[r2SCAN+rVV10] MeOH adsorbed on GaN(0001), with three Cl for every four top Ga atoms, coverage 0.95 per nm², reacted: its O on 1 Ga, Cl came loose from the slab, and in the surface 6 Ga-Cl bonds opened and 2 Ga-Cl bonds formed (remark: not checked against measurements; the slab has an unscreened polarization field; other products may be lower): ΔE_ads, reactive, from the gas phase (exothermic < 0) = -0.79 eV